compound  symmetry  case  method  remark  result
Pb5SSe4  I4/m  Sb substituting for Pb (next to 2 S and 4 Se), 1 in 15  optB88-vdW  doubtful: it includes the strain energy of another functional's geometry  substitution energy 1.62 eV
Mo4Hf2CN5  C2  neutral vacant molybdenum site (Va_{Mo}) (site 2 of 2), supercell size: 36 atoms, reference: pure elements  HSE06  doubtful: it includes the strain energy of another functional's geometry  formation enthalpy 1.20 eV
Pt2CuAl5  Cmmm  -  r2SCAN  -  N(E) within ~0.4 eV of EF 0.309 states/eV per atom
Cu2Ni3Co  P4mm  (110) surface plane, slab thickness = 7.0 Å  r2SCAN+rVV10  -  N(E) within ~0.2 eV of EF 0.849 states/eV per atom; maximum atom-resolved spin moment 2.096 Bohr magnetons
Cd4Hg2S3Se3  Pmm2  -  LDA  -  computed occupied-unoccupied gap 0.000 eV
Cs2SeF2Cl4  I4/mmm  Al substituting for Se, 1 in 4  DD-PBE0  -  computed largest energy gap near the Fermi level 4.266 eV; total spin magnetic moment of the cell 1 Bohr magnetons; maximum atom-resolved spin moment 0.173 Bohr magnetons
TaWS4  R3m  neutral Ta-on-W antisite, 24-atom cell  LDA  -  N(E) within ~0.4 eV of EF 0.462 states/eV per atom
Al4Mo  Cm  substitutional gallium impurity at the aluminum site (Ga_{Al}) (site 6 of 7), 1/24 substitution  r2SCAN  -  substitution energy 0.04 eV
ScAlN2  Pm  neutral Al vacancy (site 1 of 4), 32-atom cell, from the pure elements  r2SCAN  doubtful  formation enthalpy 8.91 eV
Al2Mo3NbC2  P3m1  substitutional tin impurity at the aluminum site (Sn_{Al}) (next to 6 Al, 3 Mo and 3 Nb), 1/8 substitution  r2SCAN-L  -  N(E) within ~0.4 eV of EF 0.580 states/eV per atom
RhLaP  I4_1md  substitutional antimony impurity at the phosphorus site (Sb_{P}), 1/10 substitution  r2SCAN  -  lattice constant a 4.175 Å; lattice parameter c 14.48 Å; average distance from the dopant site to its 3 nearest neighbors 2.631 Å; atomic volume change ΔΩ/Ω0 2.304 %
Ag5Pt  P-6m2  substitutional copper impurity at the silver site (Cu_{Ag}) (site 2 of 3), 1/20 substitution  SevenNet-0 (machine-learned potential)  -  substitution energy 0.29 eV
SnInLa4Ge4  P4/m  -  r2SCAN  -  N(E) within ~0.4 eV of EF 0.432 states/eV per atom
Ag6Au8Pt  R-3  -  PET-OMAD-S (machine-learned potential)  -  V/N 17.0 Å³/atom
W3Ag  Immm  -  PBEsol  -  formation energy per atom 0.54 eV/atom
Ru2SrGeP  I4mm  substitutional cobalt impurity at the ruthenium site (Co_{Ru}), 1/10 substitution  HSE06  -  substitution energy 1.03 eV
Ga3PtSr  Cmcm  -  PBEsol  -  Debye temperature derived from elastic moduli 267.4 K
NiRuW2  I4/mmm  (100) surface plane, slab thickness = 7.6 Å  MS1  -  N(E) within ~0.2 eV of EF 0.783 states/eV per atom
Ga7P3As3Sb  Cm  neutral P vacancy (site 2 of 3), 42-atom cell, from the pure elements  MS-B86bl  doubtful: it includes the strain energy of another functional's geometry  formation enthalpy 3.18 eV
Ga4Al4N7P  Cm  neutral Ga vacancy (site 2 of 4), 32-atom cell  TM  doubtful: the moment doesn't fit the electron count, so bands are partly filled on this k-mesh  computed largest energy gap near the Fermi level 0.623 eV; computed occupied-unoccupied gap 0.000 eV
Pt2Ni  I4/mmm  (100) surface, 4.1 Å film  r2SCAN  -  E_surf 2.18 J/m²
FeMnS2  P-4m2  2D sheet, 1 ML  r2SCAN+D3(BJ)  doubtful: it includes the strain energy of another functional's geometry  formation energy per atom -0.38 eV/atom
Pt2IrCr  P4/mmm  substitutional zinc impurity at the platinum site (Zn_{Pt}), 1/16 substitution  r2SCAN  -  lattice constant a 3.847 Å; lattice parameter c 3.886 Å; average distance from the dopant site to its 12 nearest neighbors 2.714 Å; atomic volume change ΔΩ/Ω0 -0.231 %
PbKF2Br  Cmcm  -  PBEsol  -  directional harmonic mean hole mass ⟨1/mh*⟩⁻¹ 1.976 m₀; Hill shear modulus 9.30 GPa; E_Hill 25.01 GPa; isotropic Poisson ratio (VRH) 0.344; longitudinal sound velocity vl (polycrystalline) 2.680 km s⁻¹